With G₀W₀@r²SCAN, with spin-orbit coupling where it matters, at 300 K, we obtain for Zr$_3$SnO$_8$ (space group #215) a DOS mass of holes m$_{dh}$ from G0W0 quasiparticle bands of 17.62 m₀.
With G₀W₀@r²SCAN, with spin-orbit coupling where it matters, at 300 K, we obtain for Hf$_3$SnO$_8$ (space group #3) a DOS mass of holes m$_{dh}$ from G0W0 quasiparticle bands of 5.94 m₀.